HSE06 predicts that the (001) surface of monoclinic wolframite-type CuWO4 (P2/c) (7.5 Å film) (remark: not the ground state) has an ionization energy of 9.07 eV.

r2SCAN gives the (010) face of Al$_{2}$Ca$_{3}$Si$_{2}$ (Immm) (8.9-Å-thick slab) a specific surface energy of 0.99 J m⁻².

r2SCAN gives an Al-on-Sn substitution in SnAuPd$_{2}$Sb (P3m1) (1 in every 6 substituted) a lattice parameter along the a axis of 4.460 Å, a cell parameter along the c axis of 5.667 Å, a mean dopant-site bond length (CN = 6) of 2.594 Å and a per-atom volume change ΔV/V$_{0}$ of -1.592 %.

mTASK gives a 2D slab of Pt$_{2}$SSe$_{2}$Te (P2$_{1}$) (4-layer) (remark: doubtful) an ionization energy of 5.67 eV.

OFR2 predicts that a Cu-on-Mg substitution in Al$_{2}$HfMg (P4/mmm) (1 in every 8 substituted) (remark: doubtful: it includes the strain energy of another functional's geometry) has a substitution energy E$_{sub}$ of -0.33 eV.

PBEsol gives the (100) surface of MgGa2GeN4 (I-42m) (9.2 Å film) (remark: doubtful: the gap is so narrow that the bands may be crossed or inverted) a calculated E$_{g}$ (direct) of 0.103 eV.

r2SCAN predicts that the (11-20) surface of MgHf4InN2 (P-6m2) (6.4 Å film) has a mean nearest-neighbour (NN) spacing of 2.337 Å, a film thickness measured between the outermost atomic centers of 4.809 Å and a shortest interatomic distance of 2.058 Å.

PBEsol gives a Ru-on-Ta substitution in rhombohedral TaBiBa$_{2}$O$_{6}$ (1 in every 4 substituted) a substitution energy E$_{sub}$ of 7.20 eV.

MACE-MPA-0 (machine-learned potential) predicts that RuSbAs (P21/c) has a bulk elastic modulus of 127 GPa.

r2SCAN gives a Ni-on-Cu substitution in AlCuPt$_{2}$ (P4/mmm) (1 in every 8 substituted) a substitution energy E$_{sub}$ of 0.18 eV.

BEEF-vdW predicts that ZnRh$_{4}$La$_{2}$Ge$_{3}$ (P$\bar{4}$m2) has a density of electronic states g(E) within roughly 0.4 eV on either side of the Fermi level of 0.632 states/eV per atom.

LDA gives Ca substituting for Mg in MgGa5 (R32) (25% Ca) (remark: doubtful) a density of electronic states g(E) within roughly 0.4 eV on either side of the Fermi level of 0.368 states/eV per atom.

optB88-vdW predicts that MgCrAlO4 (Imma) has a density of electronic states g(E) within roughly 0.4 eV on either side of the Fermi level of 0.286 states/eV per atom, a spin polarization near E$_{F}$ of 100 % and a maximum site-projected spin moment of 2.732 Bohr magnetons.

r2SCAN+D3(BJ) predicts that the (100) surface of NaCuZrTe3 (Pnma) (14.7 Å film) has an ionization energy of 3.58 eV.

PBEsol gives the (100) surface of Ni8P (I4/mmm) (10.9 Å film) a density of electronic states g(E) within roughly 0.2 eV on either side of the Fermi level of 1.465 states/eV per atom, a spin polarization near E$_{F}$ of -53.10 % and a maximum site-projected spin moment of 0.625 Bohr magnetons.

HSE06 predicts that Ca3Pt4Zn7 (P-1) has a density of electronic states g(E) within roughly 0.4 eV on either side of the Fermi level of 0.320 states/eV per atom.

HSE06 gives Ba$_{3}$SiS$_{3}$O$_{2}$ (Cmm2) an average nearest-neighbor distance for sulfur atoms of 2.431 Å.

r2SCAN gives a neutral Zr monovacancy (3-fold site) in Zr$_{5}$S$_{2}$ (P$\bar{1}$) (28 atoms/cell) a density of electronic states g(E) within roughly 0.4 eV on either side of the Fermi level of 0.700 states/eV per atom.

HSE06 predicts that a (10$\bar{1}$0) slab of Pt$_{2}$Ir (film thickness ~12 Å, {211}-oriented with respect to the parent cubic axes, Ag in place of the outermost Pt) has a calculated energy gap of 0.00 eV.

r2SCAN predicts that a neutral Te monovacancy in ordered PbSe$_{0.5}$Te$_{0.5}$ (Pmm2) (32 atoms/cell) has an average outward displacement of the defect's nearest neighbors of -0.147 Å and a maximum change in position of a host atom of 0.453 Å.

SCAN+rVV10 gives V substituting for Sn in SnPtO4 (P2/m) (1 in 4) (remark: doubtful: it includes the strain energy of another functional's geometry) a substitution energy E$_{sub}$ of -2.52 eV.

SCAN0 gives a vanadium-on-Mo substitution (site 1 of 2) in Mo$_{2}$Zn$_{3}$O$_{9}$ (P2$_{1}$/m) (1 in every 4 substituted) a calculated HOMO-LUMO energy gap ΔE$_{HL}$ of 0.000 eV.

WC gives an In-on-Cd substitution in HgCdMg$_{2}$Se$_{4}$ (P3m1) (1 in every 4 substituted) (remark: doubtful: it includes the strain energy of another functional's geometry) a substitution energy E$_{sub}$ of 0.69 eV.

r2SCAN predicts that a neutral Cu-on-Mo antisite defect in CuMo$_{2}$Ti$_{3}$ (P4/mmm) (24 atoms/cell) has an average outward displacement of the defect's nearest neighbors of 0.009 Å and a maximum change in position of a host atom of 0.026 Å.

PBEsol predicts that the (100) face of Al$_{2}$MgGeO$_{6}$ (C2/c) (7.9-Å-thick slab) has an ionization energy of 7.35 eV.

PBEsol+SOC gives the (110) face of Rh$_{2}$TaMg (P4/mmm) (6.4-Å-thick slab) a work function Φ of 4.52 eV.

r2SCAN gives a neutral Si monovacancy (site 3 of 5) in SnSi$_{5}$C$_{4}$Ge$_{2}$ (Pm) (24 atoms/cell) a density of electronic states g(E) within roughly 0.4 eV on either side of the Fermi level of 0.122 states/eV per atom.

r2SCAN gives the (10$\bar{1}$0) face of BiKS$_{2}$ (P$\bar{3}$m1) (10.5-Å-thick slab) a specific surface energy of 0.34 J m⁻².

GAM gives Ba$_{2}$GeBi$_{2}$ (C2/m) a formation energy per atom of -0.39 eV/atom.

PBEsol predicts that Sn$_{2}$AuSb (R3m) has a density of electronic states g(E) within roughly 0.2 eV on either side of the Fermi level of 0.508 states/eV per atom, an average electron speed at the Fermi level of 8.594 10⁵ m/s, a G$_{VRH}$ of 14.33 GPa, an aggregate Young's modulus Y (VRH) of 40.09 GPa, a stiffness matrix element C11 of 77.66 GPa and a stiffness matrix element C12 of 52.70 GPa.

HISS predicts that the (001) face of MgCaS$_{2}$ (Cmcm) (10.9-Å-thick slab) has a calculated E$_{g}$ (direct) of 4.793 eV.

MS-B86bl gives a (111) slab of In$_{3}$Yb (roughly 8 Å in thickness, outermost In sites occupied by Sn) a work function Φ of 3.76 eV.